Relaxed structures from a DFT study of interstitial H near the interface of orthorhombic Hf0.5Zr0.5O2(100) on amorphous SiO2

They can include metastable forms and reference structures, such as a clean host or a free molecule. Learned potentials proposed many of the starting structures, and made any amorphous part.

A periodic cell (HHf25O174Si37Zr25, charge +1), relaxed in r2SCAN:
262
Lattice="11.3069 0 0 0.0483 11.343 0 0 0 25.8547" pbc="T T T"
O 9.691 7.992 0.008
O 11.189 10.273 0.031
O 6.734 1.068 0.158
O 2.885 6.009 0.16
O 4.956 7.644 0.218
O 7.274 8.847 0.244
O 9.314 1.888 0.283
O 0.359 6.791 0.304
O 4.889 4.127 0.387
O 2.449 10.924 0.362
Zr 2.417 1.848 0.958
Zr 9.117 4.129 0.954
Hf 1.101 4.986 0.965
Hf 3.56 9.313 1.068
Zr 11.297 8.611 1.196
Zr 4.649 5.842 1.308
Zr 6.839 10.695 1.284
Hf 10.469 0.615 1.442
Hf 5.904 2.785 1.36
Hf 8.231 7.403 1.402
O 8.803 10.748 1.739
O 4.25 1.6 1.772
O 10.922 3.691 1.824
O 6.601 6.202 1.856
O 1.87 8.445 1.865
O 7.685 3.322 2.422
O 2.027 3.412 2.439
O 5.312 10.084 2.397
O 0.942 1.092 2.459
O 8.9 5.612 2.578
O 9.91 7.931 2.561
O 6.48 1.023 2.744
O 3.19 5.585 2.655
O 4.165 7.911 2.652
O 11.041 10.24 2.686
O 0.696 6.132 2.923
O 5.282 4.045 2.99
O 7.482 8.692 2.953
O 3.01 10.722 3.016
O 9.787 1.625 3.107
Zr 4.595 0.511 3.624
Zr 0.26 2.857 3.624
Zr 2.427 7.334 3.622
Zr 7.064 5.121 3.654
Zr 9.273 9.703 3.728
Hf 7.948 1.817 4.022
Hf 3.427 4.084 4.023
Hf 10.307 6.307 4.019
Hf 5.651 8.594 3.962
Hf 1.26 10.888 3.986
O 3.493 1.993 4.451
O 10.331 4.245 4.512
O 5.821 6.534 4.462
O 1.241 8.797 4.49
O 8.091 11.107 4.522
O 0.508 1.287 5.034
O 5.066 10.341 5.029
O 7.294 3.561 5.059
O 2.753 5.82 5.124
O 9.571 8.097 5.058
O 1.679 3.561 5.234
O 8.47 5.835 5.218
O 6.18 1.301 5.335
O 3.942 8.088 5.259
O 10.717 10.389 5.273
O 4.685 4.256 5.714
O 0.187 6.526 5.716
O 6.964 8.814 5.669
O 2.479 11.086 5.713
O 9.167 2.02 5.758
Zr 2.307 1.807 6.294
Zr 9.107 4.088 6.305
Zr 4.574 6.352 6.288
Zr 0.076 8.636 6.277
Zr 6.853 10.895 6.293
Hf 10.366 0.639 6.616
Hf 8.123 7.432 6.594
Hf 3.652 9.684 6.617
Hf 5.858 2.883 6.668
Hf 1.365 5.14 6.664
O 6.431 6.235 7.107
O 1.93 8.56 7.127
O 4.138 1.742 7.186
O 10.951 3.978 7.165
O 8.682 10.838 7.171
O 0.827 1.135 7.609
O 9.892 7.962 7.646
O 7.624 3.439 7.726
O 3.147 5.661 7.702
O 5.404 10.24 7.664
O 8.782 5.696 7.846
O 11.039 10.224 7.832
O 1.993 3.399 7.946
O 4.281 7.986 7.868
O 6.528 1.165 7.987
O 0.752 6.272 8.347
O 7.512 8.57 8.329
O 9.763 1.758 8.428
O 5.236 3.959 8.429
O 3.062 10.821 8.378
Zr 6.941 5.231 8.919
Zr 2.506 7.441 8.888
Zr 9.217 9.751 8.893
Zr 4.744 0.648 8.973
Zr 0.175 2.894 8.961
Hf 10.208 6.438 9.185
Hf 1.216 10.839 9.152
Hf 5.701 8.716 9.296
Hf 7.929 1.939 9.358
Hf 3.421 4.052 9.357
O 5.692 6.619 9.692
O 1.207 8.78 9.653
O 10.305 4.371 9.824
O 3.521 1.979 9.994
O 8.277 11.287 9.976
O 0.619 1.223 10.129
O 9.604 8.171 10.243
O 2.724 5.837 10.271
O 5.152 10.472 10.268
O 7.295 3.717 10.425
O 8.407 5.996 10.408
O 10.71 10.395 10.372
O 6.183 1.469 10.646
O 1.593 3.559 10.641
O 3.889 8.217 10.556
O 11.308 6.563 11.027
O 7.02 8.961 10.951
O 4.653 4.306 11.067
O 2.258 10.85 11.131
O 9.164 2.223 11.151
Zr 2.174 1.569 11.526
Zr 9.044 4.296 11.498
Zr 4.456 6.416 11.463
Zr 0.14 8.684 11.455
Hf 10.003 0.433 11.677
Zr 6.751 10.975 11.693
Hf 8.242 7.58 11.843
Hf 1.23 5.284 11.864
Hf 5.904 3.057 12.12
O 6.392 6.393 12.175
O 1.834 8.242 12.304
Hf 3.361 9.523 12.305
O 10.861 4.012 12.535
O 0.264 1.5 12.644
O 8.478 11.126 12.607
O 3.004 5.823 12.854
O 9.892 8.212 12.899
O 3.475 1.011 12.977
O 8.789 5.832 13.005
O 10.991 10.357 12.959
O 5.17 10.399 13.101
O 6.092 1.283 13.162
O 7.45 3.827 13.245
O 4.619 7.763 13.2
O 1.893 3.298 13.28
Si 0.28 2.895 13.432
O 7.298 8.316 13.545
O 4.538 3.436 13.605
Si 6.113 7.268 13.583
Si 4.794 0.514 13.789
O 0.791 5.871 13.797
Si 10.341 9.312 14.026
Si 7.812 5.176 14.141
O 2.707 9.887 14.175
Si 2.272 6.141 14.339
Si 3.158 3.529 14.393
O 6.503 6.054 14.642
O 0.303 8.749 14.844
O 11.063 2.725 14.908
O 9.209 9.631 15.148
O 2.883 4.901 15.198
O 2.535 7.461 15.209
Si 1.882 8.949 15.177
O 4.746 0.668 15.422
O 2.836 2.364 15.488
O 8.705 4.981 15.483
O 0.345 0.303 15.992
Si 11.067 1.782 16.213
Si 4.074 1.822 16.362
O 9.553 7.362 16.438
O 5.042 3.144 16.535
O 9.508 1.62 16.626
Si 9.241 8.953 16.628
Si 9.437 5.779 16.683
O 1.804 9.566 16.7
O 10.802 5.011 17.079
Si 0.566 10.498 17.151
O 0.524 2.618 17.374
O 7.492 3.128 17.357
O 10.463 9.692 17.416
O 7.81 9.093 17.451
Si 6.003 3.567 17.745
O 3.66 1.402 17.882
Si 8.684 2.192 17.876
Si 11.081 3.817 18.15
O 8.612 5.612 18.078
O 6.033 5.161 18.171
O 0.899 11.329 18.506
O 8.05 0.965 18.699
O 9.691 3.15 18.757
Si 7.289 5.871 18.883
Si 7.081 8.928 18.911
O 5.552 2.751 19.06
O 5.473 9.078 19.188
Si 4.239 1.841 19.345
O 0.654 4.348 19.365
O 7.266 7.37 19.372
O 1.295 6.927 19.696
O 7.822 9.952 19.912
Si 8.46 0.067 19.978
Si 0.334 10.973 19.976
O 4.708 0.534 20.141
O 0.542 9.393 20.103
O 10.085 11.296 20.057
H 8.363 4.439 20.326
O 3.298 2.671 20.392
O 7.549 4.977 20.374
Si 1.171 5.465 20.382
O 3.087 8.768 20.421
Si 1.552 8.262 20.589
Si 4.691 8.82 20.615
O 2.639 5.113 20.928
O 0.995 0.476 21.135
O 5.09 4.39 21.163
O 7.99 0.868 21.276
O 5.192 7.457 21.345
Si 3.561 3.911 21.43
Si 4.685 0.173 21.726
O 0.177 5.548 21.661
O 5.096 9.952 21.707
Si 6.533 4.58 21.772
O 1.089 7.953 22.112
O 7.271 3.248 22.214
O 3.26 0.417 22.371
Si 7.249 1.631 22.449
O 5.738 1.095 22.545
Si 1.691 0.679 22.568
O 6.544 5.806 22.787
Si 0.467 6.635 22.847
Si 5.464 7.052 22.895
O 3.43 3.673 23.026
O 1.423 2.174 23.133
O 4.113 6.645 23.649
O 10.409 6.778 23.685
O 6.182 8.23 23.745
O 1.214 10.95 23.668
O 8.099 1.407 23.794
O 1.642 6.198 23.846
Si 2.533 2.867 24.141
Si 2.843 6.942 24.67
O 3.322 1.736 24.957
O 2.687 8.478 25.134
Si 7.932 1.908 25.304
Si 10.2 6.451 25.281
Si 5.887 8.684 25.261
Si 1.136 11.11 25.263
O 1.888 3.601 25.484
O 10.694 4.806 25.528
O 7.442 3.415 25.626
O 5.212 10.109 25.628
O 0.594 1.238 25.781
O 8.644 5.905 25.81

A periodic cell (HHf25O174Si37Zr25, net moment 1 μB), relaxed in r2SCAN:
262
Lattice="11.3069 0 0 0.0483 11.343 0 0 0 25.8547" pbc="T T T"
O 9.685 8 0.016
O 11.182 10.281 0.042
O 6.723 1.081 0.147
O 2.876 6.012 0.141
O 4.947 7.654 0.229
O 9.299 1.885 0.264
O 0.35 6.794 0.308
O 7.267 8.846 0.265
O 4.873 4.123 0.396
O 2.446 10.926 0.355
Zr 2.42 1.853 0.944
Zr 9.11 4.129 0.942
Hf 1.097 4.984 0.942
Hf 3.558 9.302 1.038
Zr 11.291 8.615 1.198
Zr 4.64 5.844 1.294
Zr 6.829 10.708 1.262
Hf 10.457 0.623 1.434
Hf 5.909 2.786 1.354
Hf 8.23 7.404 1.407
O 8.791 10.751 1.739
O 4.249 1.602 1.771
O 10.916 3.692 1.817
O 6.593 6.2 1.853
O 1.867 8.454 1.865
O 7.685 3.33 2.424
O 2.026 3.42 2.435
O 5.315 10.094 2.39
O 0.933 1.099 2.459
O 8.896 5.616 2.582
O 9.91 7.936 2.566
O 6.481 1.033 2.739
O 3.193 5.595 2.654
O 4.16 7.925 2.653
O 11.032 10.248 2.689
O 0.696 6.138 2.928
O 5.282 4.042 2.998
O 7.483 8.679 2.971
O 3.006 10.738 3.028
O 9.781 1.632 3.105
Zr 4.591 0.52 3.616
Zr 0.26 2.865 3.615
Zr 2.422 7.343 3.618
Zr 7.057 5.127 3.651
Zr 9.265 9.709 3.727
Hf 7.943 1.826 4.02
Hf 3.425 4.092 4.019
Hf 10.306 6.312 4.018
Hf 5.646 8.603 3.958
Hf 1.253 10.899 3.983
O 3.489 2 4.453
O 10.329 4.25 4.513
O 5.816 6.542 4.463
O 1.237 8.805 4.491
O 8.086 11.114 4.522
O 0.502 1.298 5.037
O 5.062 10.351 5.027
O 7.291 3.569 5.061
O 2.751 5.828 5.123
O 9.568 8.104 5.061
O 1.676 3.57 5.236
O 8.467 5.842 5.221
O 6.177 1.31 5.336
O 3.938 8.098 5.261
O 10.711 10.398 5.277
O 4.681 4.265 5.717
O 0.183 6.533 5.72
O 6.957 8.823 5.674
O 2.469 11.095 5.72
O 9.162 2.027 5.76
Zr 2.303 1.817 6.293
Zr 9.105 4.096 6.304
Zr 4.572 6.361 6.287
Zr 0.073 8.646 6.277
Zr 6.849 10.904 6.293
Hf 10.365 0.648 6.619
Hf 8.12 7.441 6.594
Hf 3.648 9.694 6.616
Hf 5.856 2.893 6.668
Hf 1.364 5.149 6.666
O 6.428 6.242 7.109
O 1.927 8.567 7.128
O 4.134 1.752 7.187
O 10.948 3.988 7.169
O 8.68 10.847 7.171
O 0.825 1.146 7.616
O 9.889 7.971 7.647
O 7.622 3.449 7.729
O 3.146 5.672 7.703
O 5.399 10.251 7.661
O 8.779 5.705 7.849
O 11.038 10.235 7.837
O 4.277 7.997 7.87
O 6.525 1.177 7.986
O 1.989 3.41 7.952
O 0.75 6.283 8.35
O 7.509 8.579 8.328
O 9.762 1.769 8.431
O 5.234 3.965 8.432
O 3.057 10.83 8.384
Zr 6.939 5.24 8.924
Zr 2.504 7.452 8.892
Zr 9.212 9.761 8.896
Zr 4.74 0.662 8.975
Zr 0.172 2.905 8.968
Hf 10.206 6.446 9.188
Hf 1.213 10.852 9.161
Hf 5.699 8.726 9.296
Hf 7.927 1.95 9.363
Hf 3.421 4.059 9.365
O 5.69 6.629 9.691
O 1.206 8.793 9.656
O 10.306 4.379 9.83
O 3.513 1.985 9.999
O 8.266 11.297 9.965
O 0.612 1.235 10.143
O 9.603 8.18 10.241
O 2.723 5.846 10.273
O 5.158 10.485 10.258
O 7.297 3.729 10.432
O 8.408 6.004 10.413
O 10.704 10.408 10.376
O 6.181 1.484 10.646
O 3.89 8.229 10.56
O 1.598 3.567 10.655
O 7.022 8.972 10.947
O 11.305 6.572 11.026
O 4.657 4.317 11.066
O 2.254 10.861 11.145
O 9.163 2.232 11.156
Zr 2.169 1.584 11.545
Zr 9.043 4.309 11.514
Zr 4.454 6.427 11.468
Zr 0.134 8.694 11.458
Hf 10.013 0.448 11.689
Zr 6.748 10.986 11.688
Hf 8.238 7.587 11.848
Hf 1.226 5.295 11.872
Hf 5.913 3.076 12.133
O 6.388 6.403 12.17
O 1.827 8.242 12.302
Hf 3.348 9.526 12.325
O 10.864 4.02 12.54
O 8.476 11.138 12.597
O 0.262 1.514 12.665
O 3.002 5.84 12.859
O 9.89 8.219 12.894
O 3.476 1.032 12.985
O 8.788 5.842 13.015
O 10.99 10.36 12.958
O 5.163 10.409 13.088
O 6.089 1.294 13.159
O 4.618 7.767 13.21
O 1.885 3.305 13.316
O 7.464 3.839 13.258
Si 0.265 2.909 13.464
O 7.291 8.325 13.537
O 4.542 3.472 13.597
Si 6.114 7.268 13.589
Si 4.795 0.519 13.791
O 0.788 5.896 13.79
Si 10.331 9.318 14.029
Si 7.833 5.184 14.177
O 2.691 9.893 14.185
Si 2.265 6.173 14.342
Si 3.173 3.548 14.405
O 6.507 6.056 14.638
O 0.29 8.754 14.847
O 10.993 2.754 14.921
O 9.187 9.644 15.123
O 2.874 4.926 15.198
O 2.514 7.486 15.229
Si 1.858 8.979 15.21
O 4.752 0.645 15.417
O 2.901 2.392 15.509
O 8.718 5.002 15.516
O 0.409 0.417 16.003
Si 11.127 1.896 16.294
Si 4.137 1.819 16.378
O 5.155 3.09 16.535
O 9.421 7.399 16.511
Si 9.185 9.007 16.63
Si 9.505 5.797 16.708
O 1.763 9.63 16.715
O 11.037 5.274 16.764
O 9.659 1.653 16.865
Si 0.525 10.588 17.151
O 0.672 2.825 17.299
O 7.579 2.936 17.431
O 7.767 9.244 17.42
O 10.438 9.751 17.368
Si 0.809 4.412 17.631
Si 6.123 3.5 17.764
O 3.691 1.393 17.884
Si 8.701 2.008 18.102
O 6.258 5.087 18.071
O 8.873 5.391 18.147
O 0.711 0.104 18.51
O 8.036 0.646 18.665
Si 7.496 5.713 18.942
Si 7.111 8.845 18.873
O 5.574 2.734 19.078
O 7.431 7.295 19.1
O 0.436 4.504 19.239
O 5.504 8.97 19.187
Si 4.273 1.819 19.358
O 9.453 2.65 19.374
H 10.006 3.438 19.353
O 1.307 6.937 19.695
O 0.711 9.438 20.007
O 7.826 9.754 20.001
Si 0.3 10.982 19.992
Si 8.469 11.231 20.04
O 4.714 0.493 20.142
O 10.042 11.09 20.218
O 3.314 2.625 20.405
O 7.508 5.056 20.41
Si 1.093 5.471 20.352
O 3.161 8.67 20.477
Si 1.603 8.262 20.582
Si 4.766 8.749 20.634
O 2.542 5.018 20.869
O 0.955 0.504 21.141
O 5.05 4.432 21.15
O 7.88 0.739 21.278
Si 3.559 3.907 21.406
O 5.301 7.407 21.363
Si 6.573 4.594 21.645
Si 4.682 0.122 21.727
O 0.137 5.572 21.653
O 5.131 9.91 21.709
O 1.042 7.991 22.085
O 7.166 3.195 22.161
O 3.234 0.331 22.352
Si 7.194 1.612 22.411
Si 1.681 0.658 22.558
O 5.69 1.046 22.588
O 6.523 5.694 22.843
Si 0.443 6.664 22.823
Si 5.519 6.968 22.909
O 3.4 3.691 23.013
O 1.43 2.146 23.145
O 4.115 6.665 23.642
O 10.402 6.806 23.691
O 1.191 10.939 23.67
O 8.071 1.417 23.765
O 1.627 6.232 23.82
O 6.227 8.16 23.771
Si 2.537 2.869 24.124
Si 2.842 6.946 24.643
O 3.331 1.75 24.96
O 2.682 8.478 25.135
Si 7.919 1.917 25.268
Si 10.194 6.459 25.275
Si 5.896 8.667 25.252
Si 1.128 11.113 25.259
O 1.881 3.599 25.475
O 10.689 4.811 25.518
O 7.434 3.42 25.634
O 5.219 10.099 25.606
O 0.59 1.24 25.784
O 8.643 5.911 25.816

A periodic cell (HHf25O174Si37Zr25, net moment 1 μB), relaxed in r2SCAN:
262
Lattice="11.3069 0 0 0.0483 11.343 0 0 0 25.8547" pbc="T T T"
O 9.696 7.994 0.017
O 11.2 10.263 0.029
O 6.74 1.067 0.148
O 2.894 6.008 0.149
O 4.962 7.64 0.217
O 7.278 8.845 0.243
O 9.32 1.888 0.279
O 0.369 6.797 0.302
O 4.89 4.126 0.382
O 2.456 10.924 0.365
Zr 2.416 1.847 0.965
Zr 9.12 4.133 0.958
Hf 1.11 4.995 0.981
Hf 3.57 9.314 1.076
Zr 11.301 8.609 1.209
Zr 4.652 5.837 1.309
Zr 6.842 10.696 1.281
Hf 10.469 0.613 1.444
Hf 5.909 2.786 1.356
Hf 8.232 7.405 1.407
O 8.805 10.747 1.732
O 4.253 1.6 1.762
O 10.925 3.695 1.824
O 6.604 6.2 1.852
O 1.878 8.445 1.861
O 7.687 3.324 2.421
O 2.026 3.411 2.435
O 5.314 10.084 2.394
O 0.944 1.092 2.458
O 3.176 5.584 2.642
O 8.901 5.615 2.579
O 9.91 7.932 2.567
O 6.482 1.025 2.733
O 4.17 7.908 2.653
O 11.04 10.242 2.687
O 0.692 6.137 2.921
O 5.28 4.053 2.98
O 7.482 8.692 2.952
O 3.013 10.721 3.014
O 9.789 1.625 3.102
Zr 4.599 0.515 3.626
Zr 0.258 2.859 3.63
Zr 2.431 7.338 3.63
Zr 7.065 5.123 3.659
Zr 9.275 9.704 3.738
Hf 7.948 1.818 4.024
Hf 3.425 4.087 4.021
Hf 10.306 6.309 4.028
Hf 5.654 8.595 3.969
Hf 1.262 10.889 3.991
O 3.488 1.995 4.434
O 10.329 4.246 4.508
O 5.824 6.536 4.457
O 1.238 8.798 4.483
O 8.087 11.106 4.514
O 0.506 1.29 5.037
O 5.063 10.345 5.028
O 7.291 3.562 5.054
O 2.751 5.821 5.116
O 9.568 8.101 5.062
O 1.676 3.565 5.224
O 8.471 5.836 5.219
O 6.181 1.304 5.318
O 3.943 8.087 5.255
O 10.72 10.391 5.274
O 4.682 4.259 5.703
O 0.185 6.528 5.715
O 6.962 8.816 5.667
O 2.475 11.086 5.708
O 9.165 2.016 5.752
Zr 2.306 1.813 6.298
Zr 9.105 4.085 6.314
Zr 4.567 6.351 6.295
Zr 0.076 8.642 6.288
Zr 6.848 10.903 6.3
Hf 10.368 0.641 6.631
Hf 8.118 7.434 6.603
Hf 3.648 9.685 6.622
Hf 5.853 2.882 6.666
Hf 1.362 5.139 6.67
O 4.145 1.731 7.145
O 6.426 6.237 7.103
O 1.933 8.54 7.112
O 10.945 3.978 7.161
O 8.685 10.828 7.157
O 0.834 1.143 7.623
O 9.893 7.959 7.646
O 7.619 3.442 7.722
O 3.139 5.672 7.696
O 5.407 10.233 7.661
O 8.772 5.699 7.847
O 11.044 10.23 7.839
O 1.994 3.408 7.923
O 4.282 7.986 7.869
O 6.523 1.171 7.965
O 7.51 8.564 8.331
O 9.749 1.754 8.416
O 5.225 3.967 8.416
O 0.746 6.261 8.351
O 3.052 10.805 8.361
Zr 6.926 5.228 8.923
Zr 2.506 7.436 8.89
Zr 9.216 9.75 8.896
Zr 4.724 0.649 8.973
Zr 0.186 2.889 8.974
Hf 10.203 6.431 9.188
Hf 1.222 10.853 9.19
Hf 7.922 1.929 9.35
Hf 5.697 8.722 9.303
Hf 3.413 4.017 9.38
O 1.185 8.762 9.632
O 5.692 6.626 9.694
O 10.27 4.36 9.813
O 3.487 1.968 9.887
O 8.231 11.271 9.934
O 0.557 1.23 10.16
O 9.601 8.163 10.244
O 2.729 5.844 10.282
O 5.142 10.47 10.281
O 7.284 3.709 10.42
O 8.398 5.992 10.413
O 10.693 10.386 10.376
O 6.166 1.469 10.644
O 1.546 3.602 10.601
O 3.891 8.223 10.558
O 11.307 6.556 11.025
O 7.019 8.952 10.961
O 9.153 2.21 11.145
O 4.667 4.322 11.065
O 2.241 10.778 11.1
Zr 0.161 8.681 11.445
Zr 9.032 4.282 11.488
Zr 4.454 6.429 11.467
Zr 2.175 1.583 11.583
Hf 10.056 0.451 11.683
Zr 6.759 10.973 11.686
Hf 8.245 7.574 11.843
Hf 1.242 5.29 11.854
Hf 5.873 3.043 12.107
O 6.397 6.396 12.175
O 1.848 8.221 12.306
Hf 3.352 9.554 12.306
O 10.858 4.022 12.532
O 8.502 11.124 12.575
O 0.217 1.5 12.733
O 3.016 5.803 12.872
O 9.905 8.197 12.899
O 3.444 0.871 13.031
O 8.784 5.817 13.012
O 11.022 10.338 12.961
O 5.21 10.355 13.124
O 6.078 1.263 13.159
O 4.619 7.75 13.216
O 1.894 3.306 13.298
O 7.431 3.811 13.252
Si 0.279 2.924 13.442
O 4.537 3.407 13.628
Si 6.114 7.264 13.585
O 7.313 8.297 13.564
Si 4.805 0.467 13.802
O 0.794 5.862 13.806
Si 10.353 9.299 14.015
Si 7.792 5.165 14.132
O 2.703 9.856 14.201
Si 2.275 6.125 14.345
Si 3.157 3.521 14.402
O 6.488 6.041 14.641
O 11.098 2.795 14.95
O 0.29 8.734 14.874
O 9.215 9.646 15.13
O 2.876 4.887 15.22
O 2.522 7.433 15.243
Si 1.877 8.922 15.192
O 4.775 0.656 15.442
O 2.84 2.353 15.507
O 8.677 4.986 15.497
O 0.382 0.317 15.99
Si 11.124 1.795 16.196
Si 4.096 1.816 16.363
O 5.057 3.146 16.526
O 9.488 7.384 16.482
O 9.565 1.63 16.641
Si 9.216 8.99 16.616
Si 9.387 5.798 16.694
O 1.795 9.551 16.72
O 10.812 5.048 17.013
Si 0.567 10.499 17.151
O 7.496 3.108 17.342
O 0.54 2.627 17.401
O 7.791 9.198 17.426
O 10.448 9.723 17.404
Si 6.002 3.607 17.735
Si 8.624 2.114 17.81
O 3.681 1.411 17.89
Si 11.191 3.911 18.068
O 6.093 5.188 18.108
O 8.665 5.534 18.124
O 0.829 0.011 18.5
O 8.062 0.932 18.699
O 9.715 3.15 18.744
Si 7.088 8.932 18.887
O 5.567 2.778 19.047
Si 7.331 5.824 18.973
O 5.484 9.086 19.192
O 7.329 7.386 19.267
Si 4.263 1.86 19.351
H 9.244 3.738 19.368
O 0.626 4.406 19.363
O 1.323 6.948 19.7
O 7.834 9.936 19.92
Si 8.458 0.046 20.011
Si 0.338 10.982 19.978
O 4.751 0.56 20.148
O 0.556 9.403 20.079
O 10.086 11.31 20.075
O 3.304 2.676 20.39
O 7.504 5.004 20.36
Si 1.196 5.499 20.404
O 3.102 8.79 20.435
Si 1.57 8.287 20.595
Si 4.713 8.826 20.624
O 2.656 5.105 20.909
O 1 0.477 21.137
O 5.1 4.373 21.193
O 7.973 0.886 21.268
O 5.211 7.463 21.341
Si 3.588 3.914 21.442
Si 4.705 0.186 21.733
Si 6.605 4.618 21.675
O 0.196 5.568 21.668
O 5.115 9.965 21.707
O 1.079 7.981 22.107
O 7.263 3.262 22.226
O 3.266 0.423 22.354
Si 7.247 1.67 22.454
Si 1.7 0.679 22.574
O 5.747 1.095 22.568
O 6.558 5.797 22.776
Si 0.472 6.66 22.857
Si 5.494 7.029 22.89
O 3.396 3.683 23.03
O 1.409 2.168 23.135
O 4.126 6.649 23.637
O 10.416 6.794 23.692
O 6.191 8.225 23.743
O 1.23 10.943 23.669
O 8.113 1.411 23.788
O 1.656 6.222 23.835
Si 2.517 2.869 24.147
Si 2.867 6.949 24.666
O 3.308 1.732 24.95
O 2.705 8.484 25.13
Si 7.94 1.911 25.299
Si 10.206 6.454 25.289
Si 5.892 8.678 25.257
Si 1.145 11.103 25.267
O 1.881 3.601 25.491
O 10.701 4.814 25.531
O 7.447 3.415 25.63
O 5.218 10.105 25.624
O 0.595 1.23 25.778
O 8.649 5.908 25.811
